crystal & symmetry & case & method & E$_{g}$ (DMFT, paramagnetic) [eV] \\
\hline
monoclinic Ir1 O4 Y1 & P2/c & double counting: following, kelvin: 600 & r2SCAN+DMFT at 600 K, paramagnetic & 0.0 \\